Calculated properties

MnIrPtAl [I-4m2]; r2SCAN + spin-orbit coupling; orbital moments (spins along c, Mn): 0.053 μB; orbital moments (spins along a, Mn): 0.040 μB
Sr6N2Te3 [I4/mmm]; r2SCAN + spin-orbit coupling (remark: The undoped crystal's own electrons and holes change the coefficient by 10 μV/K or more up to 10¹⁸ per cm³ at 900 K, and the second set's often at heavier doping and lower temperature too. Those values hang on the gap, and on giving electrons and holes the same relaxation time. r2SCAN usually makes a gap too narrow. HSE06 gives these bands a gap of 1.59 eV); undoped Seebeck coefficient (c, 600 K): 3 μV/K; undoped Seebeck coefficient (c, 900 K): 21 μV/K
tetragonal La<sub>2</sub>Pt<sub>4</sub>GeSb<sub>3</sub> [P-4m2, #115]; r2SCAN meta-GGA; field gradient's asymmetry (La): 0.16
monoclinic Tl<sub>3</sub>Bi<sub>2</sub>PuSe<sub>6</sub> [C2/m, #12]; r2SCAN+rVV10; electrons per atom (filled shells, Pu 6d): 2.0; electrons per atom (filled shells, Pu 5f): 5.3; band centre from the valence band top (filled shells, Pu 5f): -0.54 eV; electrons per atom (filled shells, Se 4p): 4.5; band centre from the valence band top (filled shells, Se 4p): -2.47 eV
monoclinic silver(I) oxalate [P2<sub>1</sub>/c, #14]; GW (G0W0@r2SCAN); calculated least direct gap: 5.01 eV; quasiparticle weight at valence top: 0.76; quasiparticle weight at conduction bottom: 0.80; calculated band gap with spin-orbit coupling: 4.93 eV; calculated least direct gap with spin-orbit coupling: 4.99 eV
Mg2InPN4 [Pmn21], Fe on Mg's site, in equilibrium with the phases into which the crystal would decompose; r2SCAN with HSE06 band edges; formation energy with Fermi level in mid gap: -0.20 eV
orthorhombic Y<sub>2</sub>RhIrGa<sub>2</sub> [Pmc2<sub>1</sub>, #26]; r2SCAN meta-GGA; field gradient Vzz (Ir): 10.9 ×10²¹ V/m²; field gradient's asymmetry (Ir): 0.23; quadrupole coupling size (Ir): 216 MHz; highest NQR line (Ir): 109 MHz
tetragonal TiVMnCo [P4mm, #99]; r2SCAN + spin-orbit coupling; magnetic anisotropy constant: -0.12 MJ/m³; magnetic anisotropy energy: -0.019 meV per magnetic atom
Rh8Zn5B4 [Cmmm], holes; r2SCAN + spin-orbit coupling (remark: The undoped crystal's own electrons and holes change the coefficient by 10 μV/K or more up to 10²¹ per cm³ at 300 K, up to 10²¹ at 600 K and up to 10²¹ at 900 K, and the second set's often at heavier doping and lower temperature too. Those values hang on the overlap, and on giving electrons and holes the same relaxation time. r2SCAN can close a real gap); Seebeck coefficient at 600 K (doping 1e+21 per cm³): 6 μV/K
diamond cubic Si [Fd-3m], Al on Si's site next to B on Si's site; HSE06 hybrid DFT (remark: shallow levels aren't counted); lowest stable charge: -2 e
Ti2Fe2RuIrAl2 [P-4m2], 193Ir Mössbauer spectrum; r2SCAN meta-GGA; quadrupole splitting (Ir): -0.59 mm/s; field gradient Vzz (Ir): -3.78 ×10²¹ V/m²; field gradient's asymmetry (Ir): 0.29
Zr3Fe8Ir [R3m]; r2SCAN meta-GGA; field gradient Vzz (Ir): -0.77 ×10²¹ V/m²; field gradient's asymmetry (Ir): 0.00; quadrupole coupling size (Ir): 15.2 MHz; highest NQR line (Ir): 7.60 MHz
orthorhombic Ti<sub>3</sub>NbC<sub>4</sub> [Cmmm, #65]; r2SCAN meta-GGA; rms displacement at 298 K (Ti, a): 0.052 Å; rms displacement at 298 K (Ti, b): 0.052 Å; rms displacement at 298 K (Ti, c): 0.053 Å; rms displacement at 298 K (Nb, a): 0.050 Å; rms displacement at 298 K (Nb, b): 0.050 Å; rms displacement at 298 K (Nb, c): 0.048 Å
Fe3IrP8 [P2/m]; r2SCAN + spin-orbit coupling; magnetic anisotropy constant: 0.013 MJ/m³; magnetic anisotropy energy: 0.0066 meV per magnetic atom
Fe<sub>0.81</sub>P<sub>0.19</sub> glass; r2SCAN meta-GGA (remark: a learned potential made the glass); Young's modulus: 127.157 GPa
rhombohedral CsNpTeSe [R3m, #160]; r2SCAN+rVV10 shifted to the HSE06 gap; direct absorption at 589 nm: 6.0 per μm
MgTa2O6 [P42/mnm], W on Ta's site; DD-RSH-CAM; transition level below conduction band (-2/-3): 0.33 eV
beta-ferrous selenide [P4/nmm, #129]; HSE06+D3 (remark: D3 may have made this false; it relaxed far from the starting structure); calculated band gap: 1.85 eV
monoclinic silver(I) selenite [P2<sub>1</sub>/c, #14], electrons as charge carriers; HSE06 + spin-orbit coupling; Seebeck coefficient at 300 K (doping 1e+21 per cm³): -28 μV/K
BiMgAuTe3 [P21/m]; r2SCAN+rVV10; field gradient Vzz (Au): 30.1 ×10²¹ V/m²; field gradient's asymmetry (Au): 0.83; quadrupole coupling size (Au): 398 MHz; highest NQR line (Au): 221 MHz
Bi2WO4(TeO3)2 [C2/c]; r2SCAN+rVV10 and r2SCAN; electron polaron mass: 2.4 m_e
Sr2IrB10 [Pbam], 193Ir Mössbauer spectrum; r2SCAN meta-GGA; quadrupole splitting (Ir): -4.67 mm/s; field gradient Vzz (Ir): -28.2 ×10²¹ V/m²; field gradient's asymmetry (Ir): 0.69
VFeRuAl [F-43m], holes; HSE06 + spin-orbit coupling; Seebeck coefficient at 600 K (doping 1e+18 per cm³): 613 μV/K; Seebeck coefficient at 600 K (doping 1e+19 per cm³): 429 μV/K; Seebeck coefficient at 600 K (doping 1e+20 per cm³): 246 μV/K; Seebeck coefficient at 600 K (doping 1e+21 per cm³): 107 μV/K
triclinic ZnInGaTeSe<sub>3</sub> [P1, #1]; r2SCAN+rVV10; rms displacement along one axis at 0 K (Zn): 0.050 Å; rms displacement along one axis at 0 K (In): 0.042 Å; rms displacement along one axis at 0 K (Ga): 0.045 Å; rms displacement along one axis at 0 K (Te): 0.040 Å; rms displacement along one axis at 0 K (Se): 0.045 Å